Computed values

PBE run on NbMo3C2N2 in P3m1, +1.2% biaxial strain in the (0001) plane finished: electronic density of states near the Fermi level (within about 0.2 eV) = 0.295 states/eV per atom, strain energy = 6.192 meV per atom, mean in-plane stress (negative in compression) = 7.699 GPa
PBEsol run on cubic OsTl2Br6 in #225 finished: electronic density of states near the Fermi level (within about 0.2 eV) = 0.495 states/eV per atom, near-E_F spin polarization = -90.88 %, maximum local spin moment = 1.107 μ_B
PBE+D3(BJ) run on rhombohedral Pt3Se4S2 in #146, +2% biaxial strain parallel to (0001), zero out-of-plane strain (remark: doubtful) finished: electronic density of states near the Fermi level (within about 0.2 eV) = 0.174 states/eV per atom
PBE run on monoclinic Sn2Ni3Ag2 in #8, biaxially strained by -3% in the (010) plane finished: electronic density of states near the Fermi level (within about 0.2 eV) = 0.589 states/eV per atom
PBE run on tetragonal Cu4ZrSrSi4 in #99 finished: electronic density of states near the Fermi level (within about 0.2 eV) = 0.294 states/eV per atom
LDA run on Co2PtSi6 in P-3m1, on the lattice of Co2NiSi6 finished: electronic density of states near the Fermi level (within about 0.2 eV) = 0.222 states/eV per atom
r2SCAN+D3(BJ) run on Hf2SSe2Te in P3m1 (remark: doubtful) finished: electronic density of states near the Fermi level (within about 0.2 eV) = 0.118 states/eV per atom
PBEsol run on tetragonal Ni3Pd2Fe in #99, keeping the FeCo2Ni3 lattice finished: electronic density of states near the Fermi level (within about 0.2 eV) = 1.216 states/eV per atom, near-E_F spin polarization = -57.13 %, maximum local spin moment = 2.474 μ_B
r2SCAN run on tetragonal InCd2SbO2 in #139, pressure: 7.5 GPa finished: electronic density of states near the Fermi level (within about 0.2 eV) = 0.093 states/eV per atom
LDA run on rhombohedral CuCo in #166 finished: electronic density of states near the Fermi level (within about 0.2 eV) = 1.018 states/eV per atom, mean Fermi velocity ⟨v_F⟩ = 3.395 10⁵ m/s, near-E_F spin polarization = -65.90 %, maximum local spin moment = 1.565 μ_B
r2SCAN run on HfAuGa in P-6m2 finished: electronic density of states near the Fermi level (within about 0.2 eV) = 0.455 states/eV per atom
PBEsol run on orthorhombic GaCsOSe in #25, pressure: 1.5 GPa finished: electronic density of states near the Fermi level (within about 0.2 eV) = 0.217 states/eV per atom, mean Fermi velocity ⟨v_F⟩ = 3.429 10⁵ m/s
LDA run on orthorhombic ZnSn2CuO4 in #44, pressure: 3 GPa finished: electronic density of states near the Fermi level (within about 0.2 eV) = 0.334 states/eV per atom, maximum local spin moment = 0.000 μ_B
PBE run on Na6SiTe in P-6m2 finished: electronic density of states near the Fermi level (within about 0.2 eV) = 0.228 states/eV per atom
PBE run on tetragonal Al2In in #139, pressure: 12 GPa finished: electronic density of states near the Fermi level (within about 0.2 eV) = 0.396 states/eV per atom
r2SCAN run on tetragonal Sn2Cu2La in #129, under uniaxial strain of +1.5% in the [001] direction (remark: doubtful: the k-mesh, or the interpolation on it, may be too coarse) finished: electronic density of states near the Fermi level (within about 0.2 eV) = 0.322 states/eV per atom